Formula & System & Method & Remark & Quadrupole coupling C_Q of ⁷¹Ga [MHz] \\
\hline
amorphous InGaZnO4 of low density (5.53 g/cm³) & Ga atom (bonded to 5 O; 3.91 Å from the defect) at an O vacancy holding one H (charge -1; as H on metal; the missing O was bonded to 2 In and 1 Ga; nearest metals In at 1.4 Å, In at 2.1 Å, Ga at 2.7 Å, Ga at 3.2 Å and Zn at 3.2 Å) & LAK on r2SCAN geometries & such values missed their lab check; a learned potential made the glass; it may ionize in a larger cell; metals trap two of the electrons, and in HSE06 such forms are almost never as stable as charge +1; the sign means little, as η is near 1 & 21.0 \\